Relaxed structures from a DFT study of the reaction O-Zr(NMe2)2(OH)* + H2O → O-Zr(NMe2)(OH)2* + HNMe2 (co-reactant's ligand exchange; following O-H* + Zr(NMe2)4 → O-Zr(NMe2)3* + HNMe2 and then O-Zr(NMe2)3* + H2O → O-Zr(NMe2)2(OH)* + HNMe2; the grafted Zr is bonded to one O and one OH of the surface) on α-cristobalite SiO2(101) with 4.9 single silanols per nm²

They can include metastable forms, forms that only their symmetry keeps from distorting, and reference structures, such as a clean host or a free molecule. Many lattices were held, and may come from another functional. Learned potentials proposed many of the starting structures, and made any amorphous part.

A slab (4 C, 28 H, 2 N, 65 O, 32 Si and 1 Zr atoms), relaxed in r2SCAN+rVV10 with the first 40 atoms held:
132
Lattice="12.8567 0 0 -2.0524 12.6918 0 0 0 25" pbc="T T F"
H 7.08 2.814 6
H 3.353 5.987 6
H -0.375 9.16 6
H 8.755 12.333 6
H 1.73 0.184 6.474
H 10.859 3.357 6.474
H 7.132 6.53 6.474
H 3.405 9.703 6.474
O 5.86 1.102 7.332
O 2.133 4.275 7.332
O 11.262 7.448 7.332
O 7.535 10.621 7.332
Si 6.589 2.542 7.355
Si 2.862 5.715 7.355
Si -0.866 8.888 7.355
Si 8.264 12.061 7.355
Si 2.254 0.294 7.843
O 9.266 0.518 7.774
Si 11.383 3.467 7.843
O 5.539 3.691 7.774
Si 7.656 6.64 7.843
O 1.812 6.864 7.774
Si 3.929 9.813 7.843
O 10.942 10.037 7.774
O 0 2.816 7.898
O 9.129 5.989 7.898
O 5.402 9.162 7.898
O 1.675 12.335 7.898
Si 5.232 0.017 8.345
O 2.383 1.84 8.29
Si 1.505 3.19 8.345
O 11.512 5.013 8.29
Si 10.634 6.363 8.345
O 7.785 8.186 8.29
Si 6.907 9.536 8.345
O 4.058 11.358 8.29
O 7.806 2.577 8.414
O 4.078 5.75 8.414
O 0.351 8.923 8.414
O 9.48 12.096 8.414
Si 9.108 1.72 8.853
O 10.408 2.677 8.866
Si 5.379 4.893 8.852
O 6.68 5.851 8.864
Si 1.651 8.062 8.852
O 2.952 9.021 8.865
Si 10.779 11.238 8.854
O -0.774 12.193 8.866
O 5.218 0.661 9.827
O 1.525 3.835 9.821
O 10.661 7.015 9.819
O 6.923 10.192 9.82
O 1.468 7.447 10.334
O 10.565 10.662 10.348
O 8.934 1.147 10.358
O 5.203 4.318 10.351
O 9.203 5.353 11.226
O 5.448 8.542 11.221
Si 4.554 0.454 11.285
O 0.092 2.165 11.25
Si 0.859 3.594 11.265
Si 9.988 6.771 11.258
Si 6.253 9.946 11.261
O 1.719 11.732 11.297
O 3.571 1.68 11.645
O -0.176 4.796 11.585
O 8.963 7.974 11.59
O 5.241 11.156 11.62
Si 9.421 1.373 11.889
Si 5.681 4.555 11.881
Si 1.938 7.69 11.866
Si 11.071 10.854 11.877
O 7.148 3.937 12.148
O 3.412 7.082 12.141
O -0.324 10.216 12.076
O 10.885 0.761 12.16
O 5.815 6.129 12.225
O 2.061 9.261 12.181
O 9.527 2.94 12.259
O -1.659 12.419 12.261
O 5.765 0.494 12.37
Si 12.443 1.118 12.39
O 2.01 3.648 12.394
Si 8.696 4.319 12.373
O 11.144 6.79 12.39
Si 4.954 7.487 12.357
O 7.413 9.959 12.389
Si 1.215 10.627 12.389
Si -0.39 5.921 12.734
Si 8.736 9.093 12.74
Si 5.02 12.317 12.718
O 8.356 0.595 12.838
Si 3.342 2.814 12.795
O 4.624 3.807 12.843
O 0.885 6.913 12.824
O 10.01 10.083 12.835
O 8.936 5.008 13.833
O 5.198 8.173 13.82
O -0.17 1.792 13.855
O 1.463 11.184 13.859
H 6.117 8.148 14.13
H 0.744 1.782 14.178
O 3.013 2.185 14.239
H 9.849 4.974 14.156
O -0.746 5.204 14.155
O 8.37 8.367 14.155
O 4.67 11.636 14.18
H -0.326 4.356 14.343
H 8.746 7.492 14.311
H 4.98 10.733 14.339
H 3.752 1.765 14.765
H 5.788 1.305 15.197
H 1.984 0.176 15.464
O 4.963 0.918 15.502
Zr 2.481 11.623 15.529
H 3.454 8.094 15.758
H 1.904 8.941 15.919
C 2.91 8.841 16.352
H 5.558 9.326 16.363
N 3.596 10.124 16.357
H -1.127 11.821 16.418
C -0.215 12.436 16.461
C 4.928 10.047 16.911
H 5.421 11.023 16.874
N 0.939 11.648 16.854
H 1.652 0.576 17.159
H 2.781 8.447 17.372
H 4.912 9.72 17.962
H -0.119 10.332 18.127
C 0.752 11.007 18.135
H 1.636 10.423 18.401
H 0.581 11.746 18.933

A slab (4 C, 28 H, 2 N, 65 O, 32 Si and 1 Zr atoms), relaxed in r2SCAN+rVV10 with the first 40 atoms held:
132
Lattice="12.8567 0 0 -2.0524 12.6918 0 0 0 25" pbc="T T F"
H 7.08 2.814 6
H 3.353 5.987 6
H -0.375 9.16 6
H 8.755 12.333 6
H 1.73 0.184 6.474
H 10.859 3.357 6.474
H 7.132 6.53 6.474
H 3.405 9.703 6.474
O 5.86 1.102 7.332
O 2.133 4.275 7.332
O 11.262 7.448 7.332
O 7.535 10.621 7.332
Si 6.589 2.542 7.355
Si 2.862 5.715 7.355
Si -0.866 8.888 7.355
Si 8.264 12.061 7.355
Si 2.254 0.294 7.843
O 9.266 0.518 7.774
Si 11.383 3.467 7.843
O 5.539 3.691 7.774
Si 7.656 6.64 7.843
O 1.812 6.864 7.774
Si 3.929 9.813 7.843
O 10.942 10.037 7.774
O 0 2.816 7.898
O 9.129 5.989 7.898
O 5.402 9.162 7.898
O 1.675 12.335 7.898
Si 5.232 0.017 8.345
O 2.383 1.84 8.29
Si 1.505 3.19 8.345
O 11.512 5.013 8.29
Si 10.634 6.363 8.345
O 7.785 8.186 8.29
Si 6.907 9.536 8.345
O 4.058 11.358 8.29
O 7.806 2.577 8.414
O 4.078 5.75 8.414
O 0.351 8.923 8.414
O 9.48 12.096 8.414
Si 9.109 1.721 8.852
O 10.408 2.678 8.865
Si 5.378 4.891 8.855
O 6.679 5.849 8.865
Si 1.651 8.063 8.852
O 2.954 9.02 8.866
Si 10.779 11.238 8.853
O -0.775 12.192 8.866
O 5.233 0.694 9.808
O 1.528 3.833 9.823
O 10.662 7.009 9.821
O 6.904 10.167 9.834
O 1.466 7.46 10.339
O 10.562 10.658 10.345
O 8.946 1.147 10.357
O 5.192 4.313 10.353
Si 4.549 0.442 11.247
O 0.085 2.167 11.248
O 9.179 5.356 11.222
O 1.743 11.703 11.182
Si 0.865 3.589 11.269
Si 9.979 6.765 11.256
O 5.467 8.528 11.308
Si 6.261 9.937 11.292
O 3.536 1.637 11.625
O -0.16 4.798 11.594
O 8.965 7.978 11.584
O 5.251 11.15 11.647
Si 9.427 1.381 11.888
Si 5.66 4.519 11.891
Si 1.93 7.698 11.873
Si 11.079 10.855 11.869
O 7.137 3.914 12.141
O -0.306 10.231 12.053
O 10.888 0.769 12.179
O 3.395 7.077 12.155
O 2.067 9.268 12.2
O 5.748 0.484 12.341
O 9.531 2.95 12.253
O 5.781 6.088 12.262
Si 1.235 10.654 12.324
O -1.658 12.419 12.25
Si 12.449 1.12 12.393
O 2.015 3.621 12.403
Si 8.679 4.316 12.367
O 11.129 6.772 12.394
Si 4.938 7.456 12.412
O 7.44 9.973 12.402
Si -0.394 5.921 12.74
Si 8.754 9.091 12.744
Si 5.013 12.338 12.714
O 8.354 0.608 12.83
Si 3.328 2.751 12.799
O 4.618 3.737 12.844
O 0.866 6.934 12.827
O 10.038 10.071 12.838
O 1.514 11.325 13.743
O 8.909 5.009 13.828
O -0.135 1.781 13.857
O 5.147 8.085 13.907
H 0.793 1.784 14.146
O 2.974 2.088 14.221
H 9.817 4.965 14.163
O -0.737 5.206 14.164
H 6.069 8.115 14.203
O 8.4 8.356 14.156
O 4.612 11.734 14.19
H -0.316 4.358 14.348
H 8.747 7.465 14.288
H 5.127 11.041 14.622
H 6.319 1.447 14.753
H 3.628 1.547 14.788
Zr 2.471 11.47 15.485
H -0.299 12.219 15.511
H 5.521 2.771 15.598
C 5.829 1.718 15.687
H 4.015 9.232 15.84
N 4.666 0.869 15.954
H -1.075 10.693 15.963
O 3.763 10.117 16.124
C -0.387 11.478 16.315
H 6.574 1.662 16.495
N 0.913 10.928 16.664
H 3.678 2.431 16.993
C 3.986 1.386 17.147
H -0.859 11.976 17.175
H 3.097 0.798 17.376
H 0.161 9.117 17.448
C 0.826 9.95 17.727
H 1.815 9.542 17.945
H 4.644 1.365 18.028
H 0.424 10.394 18.65

A slab (4 C, 28 H, 2 N, 65 O, 32 Si and 1 Zr atoms), relaxed in r2SCAN+rVV10 with the first 40 atoms held:
132
Lattice="12.8567 0 0 -2.0524 12.6918 0 0 0 25" pbc="T T F"
H 7.08 2.814 6
H 3.353 5.987 6
H -0.375 9.16 6
H 8.755 12.333 6
H 1.73 0.184 6.474
H 10.859 3.357 6.474
H 7.132 6.53 6.474
H 3.405 9.703 6.474
O 5.86 1.102 7.332
O 2.133 4.275 7.332
O 11.262 7.448 7.332
O 7.535 10.621 7.332
Si 6.589 2.542 7.355
Si 2.862 5.715 7.355
Si -0.866 8.888 7.355
Si 8.264 12.061 7.355
Si 2.254 0.294 7.843
O 9.266 0.518 7.774
Si 11.383 3.467 7.843
O 5.539 3.691 7.774
Si 7.656 6.64 7.843
O 1.812 6.864 7.774
Si 3.929 9.813 7.843
O 10.942 10.037 7.774
O 0 2.816 7.898
O 9.129 5.989 7.898
O 5.402 9.162 7.898
O 1.675 12.335 7.898
Si 5.232 0.017 8.345
O 2.383 1.84 8.29
Si 1.505 3.19 8.345
O 11.512 5.013 8.29
Si 10.634 6.363 8.345
O 7.785 8.186 8.29
Si 6.907 9.536 8.345
O 4.058 11.358 8.29
O 7.806 2.577 8.414
O 4.078 5.75 8.414
O 0.351 8.923 8.414
O 9.48 12.096 8.414
Si 9.108 1.72 8.854
O 10.408 2.677 8.866
Si 5.379 4.893 8.852
O 6.68 5.851 8.865
Si 1.651 8.063 8.852
O 2.952 9.022 8.866
Si 10.779 11.238 8.854
O -0.774 12.192 8.866
O 5.216 0.66 9.827
O 1.525 3.837 9.82
O 10.661 7.014 9.819
O 6.923 10.191 9.821
O 1.47 7.45 10.336
O 10.563 10.663 10.347
O 8.936 1.147 10.359
O 5.204 4.318 10.352
O 0.092 2.166 11.249
O 9.2 5.351 11.225
O 5.447 8.54 11.222
Si 4.555 0.454 11.287
Si 0.856 3.596 11.263
Si 9.985 6.769 11.256
Si 6.252 9.944 11.261
O 1.72 11.732 11.306
O 3.571 1.681 11.646
O -0.179 4.797 11.581
O 8.96 7.973 11.587
O 5.24 11.154 11.618
Si 9.421 1.373 11.89
Si 5.677 4.556 11.883
Si 1.936 7.691 11.87
Si 11.069 10.855 11.876
O 3.409 7.084 12.147
O -0.326 10.217 12.075
O 10.887 0.765 12.164
O 7.144 3.937 12.154
O 5.811 6.129 12.228
O 2.057 9.261 12.191
O 9.524 2.94 12.261
O -1.659 12.42 12.261
O 5.768 0.496 12.369
Si 12.445 1.12 12.39
O 2.008 3.651 12.393
Si 8.693 4.319 12.374
O 11.139 6.789 12.39
Si 4.952 7.488 12.361
O 7.411 9.957 12.39
Si 1.211 10.628 12.397
Si -0.394 5.92 12.732
Si 8.735 9.092 12.738
Si 5.02 12.316 12.717
O 8.358 0.592 12.84
Si 3.338 2.815 12.795
O 4.62 3.807 12.846
O 0.88 6.912 12.824
O 10.007 10.084 12.833
O 8.936 5.01 13.832
O 5.198 8.176 13.823
O -0.162 1.794 13.854
O 1.453 11.183 13.869
O -0.754 5.198 14.15
H 6.119 8.16 14.127
H 0.754 1.791 14.172
O 3.001 2.184 14.238
H 9.851 4.979 14.153
O 8.374 8.362 14.153
O 4.672 11.635 14.179
H -0.33 4.354 14.34
H 8.736 7.479 14.297
H 4.959 10.721 14.327
H 3.737 1.76 14.764
H 5.775 1.322 15.188
H 1.968 0.147 15.478
O 4.955 0.92 15.489
Zr 2.481 11.625 15.532
H 3.401 8.094 15.743
H 1.876 8.985 15.902
C 2.878 8.856 16.337
N 3.601 10.12 16.34
H 5.534 9.256 16.36
H -1.118 11.797 16.464
C -0.212 12.424 16.484
H 5.455 10.967 16.836
C 4.93 10.008 16.893
N 0.955 11.655 16.875
H 1.655 0.574 17.168
H 2.736 8.466 17.356
H 4.904 9.705 17.951
H -0.056 10.357 18.205
C 0.8 11.05 18.178
H 1.699 10.493 18.449
H 0.625 11.811 18.955

A slab (4 C, 28 H, 2 N, 65 O, 32 Si and 1 Zr atoms), relaxed in r2SCAN+rVV10 with the first 40 atoms held:
132
Lattice="12.8567 0 0 -2.0524 12.6918 0 0 0 25" pbc="T T F"
H 7.08 2.814 6
H 3.353 5.987 6
H -0.375 9.16 6
H 8.755 12.333 6
H 1.73 0.184 6.474
H 10.859 3.357 6.474
H 7.132 6.53 6.474
H 3.405 9.703 6.474
O 5.86 1.102 7.332
O 2.133 4.275 7.332
O 11.262 7.448 7.332
O 7.535 10.621 7.332
Si 6.589 2.542 7.355
Si 2.862 5.715 7.355
Si -0.866 8.888 7.355
Si 8.264 12.061 7.355
Si 2.254 0.294 7.843
O 9.266 0.518 7.774
Si 11.383 3.467 7.843
O 5.539 3.691 7.774
Si 7.656 6.64 7.843
O 1.812 6.864 7.774
Si 3.929 9.813 7.843
O 10.942 10.037 7.774
O 0 2.816 7.898
O 9.129 5.989 7.898
O 5.402 9.162 7.898
O 1.675 12.335 7.898
Si 5.232 0.017 8.345
O 2.383 1.84 8.29
Si 1.505 3.19 8.345
O 11.512 5.013 8.29
Si 10.634 6.363 8.345
O 7.785 8.186 8.29
Si 6.907 9.536 8.345
O 4.058 11.358 8.29
O 7.806 2.577 8.414
O 4.078 5.75 8.414
O 0.351 8.923 8.414
O 9.48 12.096 8.414
Si 1.65 8.063 8.849
Si 10.779 11.239 8.847
Si 9.108 1.72 8.85
O 10.408 2.677 8.865
Si 5.377 4.892 8.855
O 6.68 5.848 8.866
O 2.953 9.02 8.868
O -0.773 12.192 8.867
O 5.259 0.685 9.814
O 1.547 3.832 9.823
O 10.64 7.004 9.828
O 6.913 10.148 9.842
O 8.947 1.132 10.349
O 1.442 7.463 10.333
O 10.561 10.659 10.337
O 5.179 4.319 10.352
O 0.097 2.164 11.229
O 1.793 11.67 11.177
Si 4.584 0.417 11.251
Si 0.886 3.58 11.268
O 9.196 5.368 11.281
Si 9.994 6.777 11.288
O 5.485 8.51 11.344
Si 6.297 9.906 11.31
O 3.56 1.599 11.63
O -0.132 4.787 11.604
O 8.996 7.994 11.647
O 5.283 11.127 11.659
Si -1.751 10.865 11.846
Si 9.452 1.375 11.871
Si 5.676 4.507 11.885
Si 1.949 7.665 11.856
O -0.283 10.212 12
O 10.911 0.746 12.147
O 7.147 3.872 12.088
O 3.411 7.025 12.073
O 9.557 2.94 12.226
O 2.1 9.236 12.209
O -1.604 12.43 12.218
O 5.798 6.066 12.289
Si 1.253 10.613 12.289
O 5.767 0.446 12.365
Si 12.469 1.11 12.367
O 2.036 3.584 12.405
Si 8.676 4.291 12.38
O 11.176 6.774 12.391
Si 4.937 7.425 12.43
O 7.47 9.958 12.42
Si 5.058 12.325 12.708
O 8.385 0.606 12.827
Si 3.356 2.726 12.789
O 4.641 3.71 12.839
Si -0.365 5.909 12.751
O 0.902 6.915 12.836
Si 8.812 9.123 12.803
O 10.083 10.12 12.847
O 1.489 11.282 13.73
O -0.136 1.77 13.837
O 8.803 4.897 13.878
O 5.176 7.973 13.931
H 0.783 1.741 14.151
O 3.019 2.058 14.22
H 9.689 5.108 14.198
O -0.686 5.192 14.176
O 4.695 11.704 14.199
H -0.367 4.29 14.296
O 8.675 8.489 14.284
H 4.617 8.624 14.404
H 7.898 7.944 14.45
H 5.222 10.978 14.566
H 3.663 1.473 14.706
H 6.557 1.284 15.016
H -0.502 10.411 15.367
Zr 2.579 11.351 15.363
H 5.533 2.618 15.557
O 3.915 9.794 15.656
C 5.887 1.608 15.811
N 4.759 0.69 15.981
H 3.74 9.125 16.324
C -0.23 10.292 16.417
N 1.145 10.699 16.63
H 6.477 1.695 16.736
H -0.386 9.24 16.695
H 3.593 2.218 16.877
H -0.921 10.898 17.021
C 3.922 1.188 17.078
H 3.032 0.568 17.2
H 4.472 1.204 18.032
C 1.57 10.546 18.007
H 2.61 10.88 18.141
H 1.513 9.498 18.34
H 0.953 11.148 18.692

A slab (4 C, 30 H, 2 N, 66 O, 32 Si and 1 Zr atoms), relaxed in r2SCAN+rVV10 with the first 40 atoms held:
135
Lattice="12.8567 0 0 -2.0524 12.6918 0 0 0 25" pbc="T T F"
H 7.08 2.814 6
H 3.353 5.987 6
H -0.375 9.16 6
H 8.755 12.333 6
H 1.73 0.184 6.474
H 10.859 3.357 6.474
H 7.132 6.53 6.474
H 3.405 9.703 6.474
O 5.86 1.102 7.332
O 2.133 4.275 7.332
O 11.262 7.448 7.332
O 7.535 10.621 7.332
Si 6.589 2.542 7.355
Si 2.862 5.715 7.355
Si -0.866 8.888 7.355
Si 8.264 12.061 7.355
Si 2.254 0.294 7.843
O 9.266 0.518 7.774
Si 11.383 3.467 7.843
O 5.539 3.691 7.774
Si 7.656 6.64 7.843
O 1.812 6.864 7.774
Si 3.929 9.813 7.843
O 10.942 10.037 7.774
O 0 2.816 7.898
O 9.129 5.989 7.898
O 5.402 9.162 7.898
O 1.675 12.335 7.898
Si 5.232 0.017 8.345
O 2.383 1.84 8.29
Si 1.505 3.19 8.345
O 11.512 5.013 8.29
Si 10.634 6.363 8.345
O 7.785 8.186 8.29
Si 6.907 9.536 8.345
O 4.058 11.358 8.29
O 7.806 2.577 8.414
O 4.078 5.75 8.414
O 0.351 8.923 8.414
O 9.48 12.096 8.414
Si 1.649 8.063 8.849
Si 10.78 11.239 8.848
Si 9.109 1.72 8.852
O 10.408 2.678 8.866
Si 5.377 4.893 8.858
O 6.682 5.846 8.865
O 2.953 9.019 8.867
O -0.774 12.194 8.866
O 5.254 0.676 9.82
O 1.538 3.839 9.818
O 10.631 6.995 9.833
O 6.936 10.162 9.832
O 1.434 7.466 10.333
O 10.577 10.658 10.34
O 8.945 1.131 10.351
O 5.177 4.338 10.362
O 0.07 2.181 11.224
O 1.755 11.687 11.19
Si 4.571 0.421 11.257
Si 0.866 3.593 11.258
O 9.19 5.361 11.302
Si 9.986 6.773 11.295
O 5.507 8.474 11.26
Si 6.294 9.886 11.281
O 3.571 1.622 11.633
O -0.15 4.804 11.587
O 8.986 7.992 11.648
O 5.256 11.089 11.62
Si 9.429 1.361 11.881
Si 5.653 4.528 11.902
Si 1.935 7.68 11.856
Si -1.76 10.878 11.857
O 7.121 3.889 12.115
O 3.401 7.045 12.073
O -0.298 10.232 12.06
O 10.896 0.757 12.17
O 2.081 9.25 12.203
O -1.62 12.447 12.214
O 9.511 2.924 12.254
O 5.778 6.084 12.32
Si 1.246 10.632 12.32
O 5.76 0.412 12.371
Si 12.456 1.129 12.37
O 2.015 3.601 12.391
Si 8.655 4.29 12.401
O 11.166 6.783 12.4
Si 4.929 7.458 12.398
O 7.443 9.943 12.415
Si -0.373 5.915 12.747
Si 5.043 12.269 12.69
O 8.365 0.56 12.819
Si 3.33 2.742 12.797
O 0.895 6.921 12.838
Si 8.796 9.126 12.798
O 10.051 10.141 12.842
O 4.612 3.735 12.852
O -0.126 1.789 13.836
O 5.164 8.15 13.839
O 1.526 11.297 13.753
O 8.793 4.896 13.9
H 0.803 1.786 14.124
O 2.974 2.072 14.214
H 9.684 5.101 14.211
O -0.683 5.183 14.168
O 4.73 11.565 14.168
H -0.368 4.277 14.273
O 8.668 8.495 14.282
H 5.107 10.676 14.261
H 7.929 7.897 14.432
H 4.464 8.579 14.399
H 6.381 1.437 14.563
H 3.66 1.517 14.741
Zr 2.585 11.4 15.417
H -0.435 11.48 15.368
C 5.922 1.674 15.522
H 5.656 2.741 15.492
O 3.569 9.517 15.479
N 4.748 0.85 15.786
H 3.017 8.822 15.853
H 6.695 1.573 16.307
H -0.848 10.132 16.443
C -0.313 11.09 16.381
N 1.096 10.931 16.71
H 4.736 10.653 16.902
C 4.133 1.327 17.03
H 3.909 2.402 16.961
H 4.932 12.205 16.996
O 4.285 11.493 17.077
H -0.801 11.788 17.079
H 3.201 0.797 17.23
H 4.798 1.185 17.898
C 1.273 10.427 18.057
H 0.773 9.455 18.188
H 2.332 10.302 18.296
H 0.843 11.117 18.8

A slab (4 C, 30 H, 2 N, 66 O, 32 Si and 1 Zr atoms), relaxed in r2SCAN+rVV10 with the first 40 atoms held:
135
Lattice="12.8567 0 0 -2.0524 12.6918 0 0 0 25" pbc="T T F"
H 7.08 2.814 6
H 3.353 5.987 6
H -0.375 9.16 6
H 8.755 12.333 6
H 1.73 0.184 6.474
H 10.859 3.357 6.474
H 7.132 6.53 6.474
H 3.405 9.703 6.474
O 5.86 1.102 7.332
O 2.133 4.275 7.332
O 11.262 7.448 7.332
O 7.535 10.621 7.332
Si 6.589 2.542 7.355
Si 2.862 5.715 7.355
Si -0.866 8.888 7.355
Si 8.264 12.061 7.355
Si 2.254 0.294 7.843
O 9.266 0.518 7.774
Si 11.383 3.467 7.843
O 5.539 3.691 7.774
Si 7.656 6.64 7.843
O 1.812 6.864 7.774
Si 3.929 9.813 7.843
O 10.942 10.037 7.774
O 0 2.816 7.898
O 9.129 5.989 7.898
O 5.402 9.162 7.898
O 1.675 12.335 7.898
Si 5.232 0.017 8.345
O 2.383 1.84 8.29
Si 1.505 3.19 8.345
O 11.512 5.013 8.29
Si 10.634 6.363 8.345
O 7.785 8.186 8.29
Si 6.907 9.536 8.345
O 4.058 11.358 8.29
O 7.806 2.577 8.414
O 4.078 5.75 8.414
O 0.351 8.923 8.414
O 9.48 12.096 8.414
Si 9.105 1.72 8.851
O 10.408 2.675 8.867
Si 5.375 4.89 8.854
O 6.681 5.844 8.867
Si 1.65 8.065 8.852
O 2.954 9.019 8.866
Si 10.784 11.239 8.857
O -0.775 12.2 8.863
O 5.287 0.678 9.809
O 1.531 3.846 9.818
O 10.623 6.991 9.836
O 6.911 10.173 9.827
O 5.162 4.303 10.346
O 1.441 7.485 10.344
O 8.918 1.141 10.351
O 10.627 10.682 10.367
Si 4.58 0.441 11.228
O 0.026 2.23 11.226
O 1.734 11.729 11.214
Si 0.843 3.629 11.254
O 9.161 5.408 11.344
Si 9.974 6.811 11.304
O 5.495 8.522 11.305
Si 6.264 9.942 11.286
O 3.563 1.662 11.511
O -0.14 4.861 11.589
O 8.998 8.053 11.638
O 5.234 11.159 11.6
Si 9.396 1.385 11.88
Si 5.641 4.516 11.88
Si 1.941 7.736 11.866
Si -1.751 10.928 11.899
O 7.103 3.873 12.107
O 3.398 7.089 12.097
O 10.861 0.769 12.152
O 9.504 2.952 12.235
O 5.768 6.076 12.245
O 2.069 9.306 12.197
O -0.286 10.329 12.195
O -1.643 12.509 12.24
O 5.737 0.472 12.364
Si 12.404 1.174 12.365
O 1.997 3.612 12.393
Si 8.629 4.305 12.41
O 11.159 6.818 12.408
Si 4.944 7.459 12.413
O 7.44 10.023 12.39
Si 1.278 10.704 12.4
Si 3.32 2.736 12.695
Si 5.012 12.314 12.702
O 8.342 0.599 12.839
O 4.587 3.729 12.841
Si -0.367 5.968 12.755
Si 8.772 9.184 12.789
O 0.889 6.988 12.852
O 10.042 10.182 12.86
O -0.222 1.865 13.83
O 1.649 11.379 13.817
O 8.728 4.87 13.925
O 5.206 8.042 13.891
H 3.245 0.965 14.05
H 0.693 1.839 14.144
O 2.991 1.901 14.067
H -0.45 4.282 14.221
O -0.635 5.228 14.179
H 9.582 5.202 14.228
O 4.661 11.629 14.16
O 8.573 8.535 14.258
H 7.702 8.149 14.419
H 4.406 8.379 14.395
H 5.351 11.382 14.793
H 5.429 1.913 14.879
H 2.389 8.275 15.092
O 3.079 8.945 15.088
H 6.908 1.111 15.443
H -0.358 11.311 15.367
Zr 2.736 10.908 15.514
C 5.958 1.542 15.757
N 5.145 0.517 16.444
H 3.318 1.565 16.394
H 6.161 2.392 16.42
C -0.266 10.982 16.405
H -0.895 10.089 16.534
N 1.12 10.702 16.734
O 4.409 10.841 16.7
H 4.83 10.007 16.924
C 3.999 1.142 17.132
H -0.681 11.77 17.055
H 5.745 0.101 17.156
H 3.471 0.388 17.714
H 4.332 1.951 17.795
C 1.255 10.23 18.1
H 0.686 9.302 18.259
H 2.303 10.032 18.342
H 0.875 10.97 18.824

A slab (4 C, 30 H, 2 N, 66 O, 32 Si and 1 Zr atoms), relaxed in r2SCAN+rVV10 with the first 40 atoms held:
135
Lattice="12.8567 0 0 -2.0524 12.6918 0 0 0 25" pbc="T T F"
H 7.08 2.814 6
H 3.353 5.987 6
H -0.375 9.16 6
H 8.755 12.333 6
H 1.73 0.184 6.474
H 10.859 3.357 6.474
H 7.132 6.53 6.474
H 3.405 9.703 6.474
O 5.86 1.102 7.332
O 2.133 4.275 7.332
O 11.262 7.448 7.332
O 7.535 10.621 7.332
Si 6.589 2.542 7.355
Si 2.862 5.715 7.355
Si -0.866 8.888 7.355
Si 8.264 12.061 7.355
Si 2.254 0.294 7.843
O 9.266 0.518 7.774
Si 11.383 3.467 7.843
O 5.539 3.691 7.774
Si 7.656 6.64 7.843
O 1.812 6.864 7.774
Si 3.929 9.813 7.843
O 10.942 10.037 7.774
O 0 2.816 7.898
O 9.129 5.989 7.898
O 5.402 9.162 7.898
O 1.675 12.335 7.898
Si 5.232 0.017 8.345
O 2.383 1.84 8.29
Si 1.505 3.19 8.345
O 11.512 5.013 8.29
Si 10.634 6.363 8.345
O 7.785 8.186 8.29
Si 6.907 9.536 8.345
O 4.058 11.358 8.29
O 7.806 2.577 8.414
O 4.078 5.75 8.414
O 0.351 8.923 8.414
O 9.48 12.096 8.414
Si 1.654 8.067 8.846
Si 9.112 1.722 8.854
O 10.405 2.685 8.863
Si 5.375 4.886 8.858
O 6.675 5.85 8.864
O 2.956 9.023 8.867
Si 10.781 11.238 8.854
O -0.773 12.191 8.864
O 5.222 0.679 9.814
O 1.506 3.886 9.787
O 10.656 7.01 9.823
O 6.889 10.18 9.83
O 5.18 4.285 10.343
O 1.477 7.493 10.348
O 10.582 10.653 10.348
O 8.988 1.145 10.365
O 0.093 2.218 11.234
Si 0.853 3.654 11.236
O 9.109 5.41 11.222
O 1.714 11.745 11.249
Si 4.517 0.498 11.257
Si 9.952 6.793 11.252
O 5.439 8.563 11.31
Si 6.236 9.974 11.286
O -0.211 4.845 11.531
O 3.527 1.712 11.586
O 8.963 8.035 11.56
O 5.228 11.189 11.644
Si 9.456 1.424 11.897
Si 5.612 4.494 11.892
Si 1.901 7.712 11.888
Si 11.066 10.898 11.878
O -0.326 10.276 12.136
O 9.512 3.001 12.222
O 7.1 3.914 12.157
O 5.751 6.084 12.193
O 3.376 7.138 12.222
O -1.669 12.463 12.216
O 5.732 0.512 12.343
O 10.917 0.862 12.264
O 2.028 3.768 12.316
O 2.018 9.282 12.285
Si 12.501 1.194 12.421
Si 8.635 4.348 12.36
O 11.086 6.783 12.408
Si 4.944 7.454 12.387
O 7.414 10.01 12.395
Si 1.213 10.707 12.394
Si -0.43 5.921 12.719
Si 8.737 9.136 12.725
Si 5.013 12.392 12.702
O 8.366 0.644 12.827
Si 3.238 2.78 12.824
O 0.827 6.942 12.82
O 10.008 10.125 12.842
O 4.578 3.746 12.867
O 8.877 5.028 13.827
O 1.563 11.315 13.831
O 0.033 1.844 13.852
O 5.237 8.042 13.897
H 1.015 1.885 14.053
H 9.789 4.972 14.15
O -0.75 5.165 14.126
H 6.177 8.123 14.133
O 8.358 8.381 14.126
H 2.623 9.153 14.092
O 2.799 2.08 14.156
O 4.668 11.782 14.204
H -0.312 4.318 14.285
H 8.744 7.509 14.274
H 6.059 1.713 14.479
H 3.962 8.904 14.806
H 5.382 11.676 14.842
O 3.072 9.292 14.947
H 3.835 1.404 15.118
H -0.44 11.458 15.258
C 5.8 1.803 15.533
Zr 2.599 11.444 15.565
H 5.648 2.867 15.745
N 4.567 1.044 15.818
H 6.626 1.434 16.148
C -0.386 11.201 16.316
H -0.911 10.248 16.474
N 0.998 11.113 16.763
O 4.052 11.225 16.882
H -0.928 11.973 16.882
C 4.054 1.419 17.151
H 4.004 2.511 17.241
H 3.054 1.008 17.285
H 4.706 10.805 17.438
H 4.71 1.028 17.935
C 1.062 10.823 18.184
H 0.563 9.87 18.413
H 2.098 10.761 18.521
H 0.554 11.606 18.769
